CuAl2-type FeGe2 / DFT (r2SCAN) / mean density of states in a window of roughly ±0.4 eV centred on E_F 0.388 states/eV per atom / spin polarisation in the vicinity of the Fermi level -7.09 % / largest atomic spin magnetic moment 1.683 Bohr magnetons [observed: ordered moment 1 μB (for Fe, 4.2 K, approximate)]
orthorhombic MgIn2Y3Zn3 (space group No. 38) / DFT (PBEsol) / mean density of states in a window of roughly ±0.4 eV centred on E_F 0.532 states/eV per atom / mixing enthalpy with respect to P-62m MgYZn and P-62m InYZn -28.45 meV/atom
Ti3C2Si MAX phase, Sb_Si center, 1 out of 8 / DFT (r2SCAN) / mean density of states in a window of roughly ±0.4 eV centred on E_F 0.305 states/eV per atom
monoclinic Ga2Al4N5As (space group No. 8), V_N[0] center (site 3 of 5), simulation box of 24 atoms / DFT (PBEsol) / mean density of states in a window of roughly ±0.4 eV centred on E_F 0.126 states/eV per atom
orthorhombic NaTi7Al4N4 (space group No. 39), long dopant–dopant distance / BLYP / mean density of states in a window of roughly ±0.4 eV centred on E_F 0.436 states/eV per atom
Ti4MoAl3 (space group Cm), neutral Mo-on-Al antisite (next to 4 Al, 2 Mo and 6 Ti), 32-atom cell / DFT (LDA) / mean density of states in a window of roughly ±0.4 eV centred on E_F 0.894 states/eV per atom
orthorhombic HfTaPt2Si2 (space group No. 31) / r²SCAN+SOC / mean density of states in a window of roughly ±0.4 eV centred on E_F 0.431 states/eV per atom / mixing enthalpy with respect to Pnma HfPtSi and Pnma TaPtSi 9.587 meV/atom
monoclinic La2AgGa10 (space group No. 12) / r²SCAN+D3(BJ)-ATM / mean density of states in a window of roughly ±0.4 eV centred on E_F 0.283 states/eV per atom
cubic Hf2MoPd (space group No. 225) / DFT (PBEsol) / mean density of states in a window of roughly ±0.4 eV centred on E_F 0.493 states/eV per atom
trigonal Ti2Ru2NiAl (space group No. 156), Ni_Al[0] center, simulation box of 36 atoms / HSE03 / mean density of states in a window of roughly ±0.4 eV centred on E_F 0.523 states/eV per atom
SrAg2Al2 (space group Cmme), Ge substituting for Al (4-fold site), 1 in 12 / DFT (r2SCAN) / mean density of states in a window of roughly ±0.4 eV centred on E_F 0.447 states/eV per atom
tetragonal CaLa2Zn (space group No. 123), V_La[0] center, simulation box of 32 atoms / HSE03 / mean density of states in a window of roughly ±0.4 eV centred on E_F 0.896 states/eV per atom
tetragonal Ti7Cu3Al4 (space group No. 99) / DFT (PBEsol) / mean density of states in a window of roughly ±0.4 eV centred on E_F 0.952 states/eV per atom
tetragonal Ta2Al (space group No. 141) / hybrid DFT (HSE06) (remark: doubtful: the average over energy may be far from the value at the Fermi level itself, and can even change the other way) / mean density of states in a window of roughly ±0.4 eV centred on E_F 0.358 states/eV per atom
TiTaNb2Co8 (space group P-4m2), Pb substituting for Nb, 1 in 4 / DFT (LDA) / mean density of states in a window of roughly ±0.4 eV centred on E_F 1.439 states/eV per atom / spin polarisation in the vicinity of the Fermi level -1.58 % / largest atomic spin magnetic moment 0.065 Bohr magnetons
tetragonal NbVFe2 (space group No. 123), Ta_V center, 1 out of 8 / DFT (PBEsol) (remark: doubtful: it relaxed to a cell whose proportions differ from the given one's by over 8%) / mean density of states in a window of roughly ±0.4 eV centred on E_F 0.951 states/eV per atom / spin polarisation in the vicinity of the Fermi level -4.93 % / total magnetization of the cell 3.465 Bohr magnetons / largest atomic spin magnetic moment 0.266 Bohr magnetons
rhombohedral SrAu4CuGa2 (space group No. 166), Li_Cu center, 1 out of 4 / DFT (r2SCAN) / mean density of states in a window of roughly ±0.4 eV centred on E_F 0.332 states/eV per atom
B2 NiMn (space group No. 221) / PBEsol+SOC / mean density of states in a window of roughly ±0.4 eV centred on E_F 0.793 states/eV per atom / largest atomic spin magnetic moment 3.415 Bohr magnetons / magnitude of the largest atomic orbital magnetic moment 0.047 Bohr magnetons
rhombohedral Si6C (space group No. 160), V_Si[0] center (site 11 of 12), simulation box of 42 atoms / DFT (PBEsol) / mean density of states in a window of roughly ±0.4 eV centred on E_F 0.180 states/eV per atom
tetragonal Sc4In2O (space group No. 139), In_Sc[0] center (10-fold site), simulation box of 35 atoms / DFT (r2SCAN) / mean density of states in a window of roughly ±0.4 eV centred on E_F 0.457 states/eV per atom
tetragonal Pt8NaNi23 (space group No. 123) / MGGAC / mean density of states in a window of roughly ±0.4 eV centred on E_F 0.979 states/eV per atom / spin polarisation in the vicinity of the Fermi level -70.34 % / largest atomic spin magnetic moment 0.992 Bohr magnetons
Ba4BiSe2 (space group I41/amd), neutral Bi vacancy, 28-atom cell / hybrid DFT (HSE06) (remark: doubtful: the average over energy may be far from the value at the Fermi level itself, and can even change the other way) / mean density of states in a window of roughly ±0.4 eV centred on E_F 0.693 states/eV per atom
orthorhombic La4Pt3Zn (space group No. 25) / DFT (PBEsol) / mean density of states in a window of roughly ±0.4 eV centred on E_F 0.808 states/eV per atom
rhombohedral Zn4CuAg3 (space group No. 166) / DFT (PBEsol) / mean density of states in a window of roughly ±0.4 eV centred on E_F 0.265 states/eV per atom / largest normal-mode wavenumber at the simulation cell's Brillouin-zone center 227.8 1/cm / mixing enthalpy with respect to Fd-3m ZnAg and Fd-3m ZnCu 21.27 meV/atom